First-principles data

compound	case	theory	remark	¹⁷O quadrupole coupling C_Q (eQV_zz/h) [MHz]
amorphous InGaZnO4 cooled from the melt at 270 K/ps	O atom (bonded to 2 In and 2 Zn at 1.99 to 2.12 Å), defect-free, quenched sample 6	HSE06 on r2SCAN geometries	such values missed their lab check; a learned potential made the glass; the sign means little, as η is near 1	-2.76
amorphous In-Ga-Zn-O (In:Ga:Zn = 3:1:2)	O atom (bonded to 3 In and 1 Zn at 2.06 to 2.24 Å), defect-free, quenched sample 1	r2SCAN with semicore states	such values missed their lab check; a learned potential made the glass; the sign means little, as η is near 1	1.25
amorphous In-Ga-Zn-O (In:Ga:Zn = 1:1:4)	O atom (bonded to 2 In and 1 Zn; to 2 In and 2 Zn without the defect; 2.97 Å from the defect) at interstitial H (charge +1; as a hydroxyl; nearest metals Zn at 2.3 Å, Ga at 2.5 Å, Zn at 2.5 Å, In at 2.6 Å and Zn at 2.9 Å)	LAK on r2SCAN geometries	such values missed their lab check; a learned potential made the glass; includes a lasting rearrangement of the glass	-2.82